Calculated properties

| crystal | symmetry | case | functional | density [g/cm3] | avg. NN distance rNN [angstrom] | distance from fluorine to the closest atom in its first coordination shell [angstrom] | longest F bond length in the first coordination shell [angstrom] | strain perpendicular to the (001) plane [%] | observed |
|---|---|---|---|---|---|---|---|---|---|
| rock-salt NaF | Fm-3m | -1.6% biaxial strain in the (001) plane | GGA-PBEsol | 2.885 | 2.277 | 2.277 | 2.330 | 0.694 | unstrained NaF (villiaumite, Fm-3m): density 2.8021 g/cm³ (X-ray) |